[HSE] α-NaFeO2-type SrHfN2, native strontium interstitial (remark: further charges may be stable): (+2/+1) CTL above the VBM = 1.19 eV, (+2/+1) CTL below the CBM = 0.00 eV, (+1/0) CTL above the VBM = 1.19 eV, (+1/0) CTL below the CBM = 0.00 eV
[r²SCAN+U] TiInO3 (#2), random alloy: mean absolute spin magnetic moment within Ti atomic spheres = 0.67 μB